Simulation summary

Task: estimate the r²SCAN result for the radium cobalt nitride RaCo₂N₂ in I4/mcm.
Answer: density of states at the Fermi level 0.21 per eV per atom

Q: What does r²SCAN give for CeCo4B in P6/mmm?
A: The density of states at the Fermi level is 0.84 per eV per atom.

Task: estimate the r²SCAN+rVV10 result for CuSbTe in Pnma.
Answer: density of states at the Fermi level 0.033 per eV per atom

Q: What does r²SCAN give for the lanthanum indium silicide La₂In₃Si in Pmm2?
A: The density of states at the Fermi level is 0.42 per eV per atom.

Q: What does r²SCAN give for the palladium platinum germanide Pd₃Pt₄Ge in I4/mmm?
A: The density of states at the Fermi level is 1.14 per eV per atom.

Task: estimate the r²SCAN result for Mg₁₅Sn intermetallic in P6̄m2.
Answer: density of states at the Fermi level 0.40 per eV per atom

Task: estimate the r²SCAN result for the strontium copper arsenide Sr₃Cu₄As₄ in P3̄m1.
Answer: density of states at the Fermi level 0.42 per eV per atom

Q: What does r²SCAN give for SrRh3Sn2 in P6/mmm?
A: The density of states at the Fermi level is 0.34 per eV per atom.

Task: estimate the r²SCAN+U result for the cobalt rhodium iridium oxide CoRh₂IrO₈ in P2/m.
Answer: density of states at the Fermi level 0.41 per eV per atom

Q: What does r²SCAN give for MgPt₅Ga intermetallic in P4/mmm?
A: The density of states at the Fermi level is 0.81 per eV per atom.

Q: What does r²SCAN give for Hf₄Ni₃Ir intermetallic in Pm?
A: The density of states at the Fermi level is 0.63 per eV per atom.

Q: What does r²SCAN give for the hafnium titanium tin carbide HfTi₃Sn₂C₂ in P3m1?
A: The density of states at the Fermi level is 0.44 per eV per atom.

Q: What does r²SCAN give for the tantalum niobium boride Ta₁₁Nb₄B₂₀ in Immm?
A: The density of states at the Fermi level is 0.25 per eV per atom.

Task: estimate the r²SCAN result for ZrTi₄Rh intermetallic in C2/m.
Answer: density of states at the Fermi level 0.86 per eV per atom

Q: What does r²SCAN give for CaLaCu2 in Fm-3m?
A: The density of states at the Fermi level is 0.71 per eV per atom.

Task: estimate the r²SCAN result for ScTi2 in P-62m.
Answer: density of states at the Fermi level 0.69 per eV per atom